Relaxed structures from a DFT study of these cases:
- the reaction Al* + PMe3(g) → Al(PMe3)* at a top Al atom (originally bonded to 3 F and 3 O) on fluorinated α-Al2O3(0001), with 10.2 F per nm²
- the reaction Al(PMe3)* + 3 F* → Al vacancy + AlF3(PMe3)(g) at a top Al atom (originally bonded to 3 F and 3 O) on fluorinated α-Al2O3(0001), with 10.2 F per nm²
- the reaction Al* + 3 F* → Al vacancy + AlF3(g) at a top Al atom (originally bonded to 3 F and 3 O) on fluorinated α-Al2O3(0001), with 10.2 F per nm²
- the reaction Al* + 3 F* + PMe3(g) → Al vacancy + AlF3(PMe3)(g) at a top Al atom (originally bonded to 3 F and 3 O) on fluorinated α-Al2O3(0001), with 10.2 F per nm²
- a top Al atom (originally bonded to 3 F and 3 O) carrying 1 PMe3 on fluorinated α-Al2O3(0001), with 10.2 F per nm²

They can include metastable forms and reference structures, such as a clean host or a free molecule. Learned potentials proposed many of the starting structures, and made any amorphous part.

A slab (Al56C3F28H9O70P), relaxed in r2SCAN+rVV10 with the first 42 atoms held:
167
Lattice="12.5758 0 0 -6.2879 10.891 0 0 0 30" pbc="T T F"
F 8.126 1.446 6.001
F 3.639 3.002 6.001
F -0.848 4.56 6
F 7.23 6.113 6.001
F 2.74 7.672 6
F -1.755 9.225 6
F 6.331 10.783 6
Al 0.031 0.167 7.603
Al 8.114 1.724 7.604
Al 3.624 3.28 7.603
Al -0.867 4.836 7.604
Al 7.217 6.391 7.604
Al 2.726 7.947 7.604
Al -1.766 9.503 7.603
F 8.436 0.029 8.319
F 3.944 1.584 8.319
F -0.547 3.14 8.318
F 7.538 4.697 8.318
F 3.046 6.253 8.318
F -1.445 7.808 8.318
F 6.639 9.364 8.318
O 11.106 0.622 8.385
O 1.325 1.072 8.357
O 6.614 2.178 8.385
O 9.409 2.628 8.357
O 2.123 3.734 8.385
O 4.918 4.184 8.357
O -2.368 5.29 8.385
O 0.427 5.74 8.357
O 5.716 6.846 8.385
O -4.065 7.295 8.357
O 1.225 8.402 8.385
O 4.02 8.852 8.357
O -3.267 9.957 8.384
O -0.472 10.407 8.357
Al 5.508 1.033 9.221
Al 1.017 2.589 9.221
Al 9.102 4.145 9.221
Al 4.61 5.701 9.221
Al 0.118 7.257 9.221
Al -4.372 8.813 9.221
Al 3.712 10.369 9.221
Al 2.672 0.477 9.54
Al 10.75 2.033 9.536
Al 6.249 3.583 9.546
Al -2.726 6.693 9.538
Al 5.358 8.246 9.538
Al 0.869 9.806 9.539
Al 1.764 5.133 9.553
O 4.302 0.103 10.472
O 6.817 0.517 10.488
O 9.615 0.904 10.47
O -0.204 1.671 10.466
O 2.324 2.083 10.491
O 5.123 2.451 10.476
O 7.876 3.229 10.452
O 10.414 3.644 10.484
O 0.622 4.011 10.487
O 3.382 4.779 10.468
O 5.912 5.198 10.472
O 8.714 5.572 10.47
O -1.106 6.338 10.468
O 1.421 6.754 10.491
O 4.22 7.125 10.467
O 6.987 7.893 10.457
O -3.061 8.305 10.48
O -0.263 8.684 10.477
O 2.498 9.44 10.468
O 5.019 9.864 10.485
O -4.749 10.241 10.465
Al 0.031 0.016 11.273
Al 8.083 1.578 11.283
Al 3.608 3.123 11.33
Al -0.895 4.69 11.315
Al 7.183 6.231 11.296
Al 2.715 7.775 11.301
Al -1.778 9.342 11.284
Al 5.386 1.041 11.847
Al 0.896 2.606 11.84
Al 8.939 4.186 11.811
Al 4.466 5.688 11.827
Al -0.002 7.242 11.822
Al -4.486 8.796 11.806
Al 3.593 10.354 11.793
O 8.391 0.143 12.639
O 11.194 0.508 12.616
O 6.696 2.039 12.647
O 9.174 2.536 12.59
O 4.693 4.053 12.624
O 7.427 4.805 12.636
O 0.2 5.599 12.637
O 5.767 6.739 12.612
O 8.305 7.154 12.624
O 1.287 8.3 12.641
O 6.578 9.471 12.615
O -3.184 9.841 12.607
O 1.082 0.957 12.659
O 3.869 1.667 12.652
O -0.638 3.212 12.704
O 2.186 3.6 12.663
O -2.304 5.137 12.666
O 2.959 6.36 12.669
O -1.506 7.907 12.66
O 3.805 8.711 12.651
O -0.667 10.276 12.707
Al 10.713 2.091 13.414
Al 2.708 0.539 13.53
Al 5.455 8.324 13.547
Al 0.976 9.9 13.527
Al 6.272 3.661 13.643
Al -2.669 6.77 13.607
Al 1.809 5.199 13.651
Al 8.053 1.618 13.896
Al -0.962 4.653 13.943
Al 7.102 6.228 13.883
Al 2.611 7.781 13.901
Al -1.87 9.308 13.873
Al 6.22 10.847 13.869
Al 3.525 3.096 13.956
F 7.019 0.397 14.708
O 9.677 1.146 14.707
F 5.091 2.73 14.721
O 7.674 3.114 14.747
F 8.699 5.683 14.674
O 6.797 7.767 14.721
O -3 8.225 14.731
O 5.089 9.717 14.694
F -2.233 10.792 14.717
O 2.493 1.908 14.784
F 0.578 4.276 14.755
O 3.184 4.645 14.783
O 5.991 5.142 14.752
O -1.318 6.193 14.78
O 1.491 6.692 14.758
F 4.161 7.243 14.821
F -0.326 8.826 14.848
O 2.303 9.331 14.792
O -4.813 10.486 14.844
O 10.515 3.497 14.922
O -0.367 1.413 15.065
Al 3.612 10.357 15.303
Al 4.482 5.541 15.514
Al -0.024 7.108 15.499
Al -4.525 8.76 15.452
Al 8.839 3.975 15.706
Al 1.297 1.176 15.758
Al 10.801 2.002 16.124
F 10.415 0.236 16.821
F 9.271 2.584 16.847
H 1.314 4.057 16.902
F 8.481 4.97 16.983
F 4.386 5.781 17.135
F -0.038 7.236 17.139
F -4.529 8.897 17.093
F 1.296 1.076 17.398
H -1.618 5.325 17.805
C 1.035 3.837 17.933
P -0.642 3.117 18.044
H 1.764 3.15 18.355
H 1.044 4.776 18.487
C -1.642 4.539 18.56
H 9.897 4.257 18.726
H -0.062 1.147 19.313
C -0.657 2.037 19.501
H -1.208 4.94 19.478
H 10.889 1.749 19.715
H -0.255 2.577 20.36
